DFT results

compound	case	theory	remark	lowest-formation-energy charge state across the whole amorphous InGa3Zn2O8 band gap [e]
W_Ga near the a-HfO2/a-InGa3Zn2O8 interface	at a depth of 4.0 Å in amorphous InGa3Zn2O8 from interface 1	HSE06	one site in one model; shallow levels aren't counted; includes a wider rearrangement of the stack	3